Computed values

With DFT-PBEsol, we obtain for Cd3Zn2SeTe4 (I-4m2) a hole mass (harmonic mean over directions) of 0.150 m_e, a shear modulus (Hill average) of 17.16 GPa, a Young's modulus (Hill average) of 45.84 GPa, an elastic constant C11 of 74.03 GPa and an elastic constant C12 of 26.19 GPa. With DFT-r2SCAN, we obtain for Cs2PbClBr5 (I4mm) (remark: doubtful) a hole mass (harmonic mean over directions) of 1.236 m_e. With DFT-PBEsol, we obtain for LiLa2AuO2Te2 (P-4m2) a hole mass (harmonic mean over directions) of 0.364 m_e, a shear modulus (Hill average) of 32.19 GPa, a Young's modulus (Hill average) of 83.29 GPa, an elastic constant C11 of 130.6 GPa and an elastic constant C12 of 49.07 GPa. With HLE16, we obtain for BeHg3S4 (I-42m) a hole mass (harmonic mean over directions) of 0.417 m_e. With DFT-r2SCAN, we obtain for Li3Hg2In3Te8 (P-4) a hole mass (harmonic mean over directions) of 0.311 m_e. With TASK, we obtain for VCoSi (F-43m) (remark: doubtful) a hole mass (harmonic mean over directions) of 1.280 m_e. With DFT-r2SCAN, we obtain for Rb2SiGeH6 (Pm) a hole mass (harmonic mean over directions) of 1.121 m_e, a highest zone-centre vibration of the computed cell of 1953 cm⁻¹ and an energy of mixing from RbSiH3 and RbGeH3 in the P21/m structure of 0.298 meV/atom. With MGGAC, we obtain for ZnCN2 (R-3m) (remark: doubtful) a hole mass (harmonic mean over directions) of 0.886 m_e. Calculations on YAlO2S (P4mm) with DFT-r2SCAN (remark: doubtful) yield a hole mass (harmonic mean over directions) of 0.820 m_e. With r2SCAN+D3(BJ)-ATM, we obtain for ZnCd3Te3S (Cm) a hole mass (harmonic mean over directions) of 0.247 m_e. Calculations on RbVCl6 (F-43m) with DFT-r2SCAN (remark: doubtful) yield a hole mass (harmonic mean over directions) of 1.798 m_e. Calculations on Ga2Al2As3Sb (Fmm2) with DFT-r2SCAN yield a hole mass (harmonic mean over directions) of 0.188 m_e.